{"formula": "Cu3GeO4", "sg": "Pmn21", "case": "(010) surface, 10.9 Å film", "xc": "GGA-PBEsol", "work function φ [eV]": 5.21}
{"formula": "hafnium monoboride (001)", "sg": "Cmcm", "case": "thickness t = 11.2 Å", "xc": "r²SCAN+SOC", "work function φ [eV]": 3.27}
{"formula": "Cu2VS4", "case": "P substituting for S in a sheet, 1 in 16", "xc": "BEEF-vdW", "remark": "doubtful", "work function φ [eV]": 6.11}
{"formula": "BiMg4Pd", "case": "film with its surfaces parallel to the (001) planes, film thickness ~10 Å, plane indexed on the ordered lattice, Zn replacing the outermost Mg atoms", "xc": "r2SCAN meta-GGA", "work function φ [eV]": 3.86}
{"formula": "Ag3RuSc4 (110)", "sg": "P4/mmm", "case": "thickness t = 6.9 Å", "xc": "GGA-PBEsol", "work function φ [eV]": 3.70}
{"formula": "MoIr2Co", "sg": "I4/mmm", "case": "(100) surface, 3.8 Å film", "xc": "r2SCAN meta-GGA", "work function φ [eV]": 5.10}
{"formula": "Ba2MgSn6 (10-10)", "sg": "P-3m1", "case": "thickness t = 6.0 Å", "xc": "HISS", "work function φ [eV]": 3.24}
{"formula": "Pt5Rh4Zn (101)", "sg": "P4/mmm", "case": "thickness t = 10.8 Å", "xc": "r2SCAN meta-GGA", "work function φ [eV]": 4.83}